| Crystal | Space group | Case | Functional | Electronic DOS in a window of about ±0.2 eV centered on the Fermi energy [states/eV per atom] |
|---|---|---|---|---|
| TaAl₆(101) slab | I4/mmm | 8.4 Å film | MS-B86bl | 0.570 |